Calculated properties

* MoRu2 (C2/m, No. 12): r2SCAN shortest distance from Ru to its first shell of neighbours 2.620 Å, longest distance from Ru to its first shell of neighbours 2.785 Å
* FeGa (Pm-3m, No. 221): rSCAN density of states within about 0.2 eV of the Fermi level 0.994 states/eV per atom, mean Fermi velocity 3.636 10⁵ m/s, spin polarisation near the Fermi level -72.63 %, largest spin moment on one atom 2.371 μB